Simulation summary

Within PBE+D3, a (11-20)-oriented CuPt-type InAlP₂ surface (4.0-Å-thick slab) is found to have a valence band maximum below the vacuum level of 5.66 eV.
The point defect I(Nb) (q = 0) (6-fold site) in trigonal Nb₃C₂I (No. 164) (vs. pure elements, 24 atoms/cell) was studied in GGA-PBEsol (remark: doubtful), where its ΔE_f equals 10.23 eV.
Within r²SCAN, the point defect Ga(Al) (3-fold site) in hexagonal Ba₅Al₅Pb (No. 187) (on 1 of 15 sublattice sites) is found to have an average bond length at the dopant site (3 nearest neighbors) of 2.687 Å and a lattice volume change on a per-atom basis of -0.486 %.
A neutral Si vacancy in Ge3Si (P3m1) (36-atom cell) was studied in r²SCAN (remark: doubtful), where its total magnetization of the cell equals 0.242 μ_B and its maximum atom-resolved spin moment equals 0.042 μ_B.
Within GGA-PBE, a (100)-oriented monoclinic LuZrAu₄ surface (No. 12) (17.8-Å-thick slab) is found to have a surface formation energy of 1.36 J/m^2.
Within GFN1-xTB (tight binding), monoclinic HfSi₂N₄ (No. 6) is found to have an average volume per atom of 12.9 Å³/atom.
Within PET-OMat-S (machine-learned potential), a (010)-oriented monoclinic In₄NPAs₂ surface (No. 8) (6.2-Å-thick slab) is found to have a surface formation energy of 0.52 J/m^2.
Sn4S3Se (Pm) was studied in rev-vdW-DF2, where its average layer-to-layer distance equals 11.42 Å.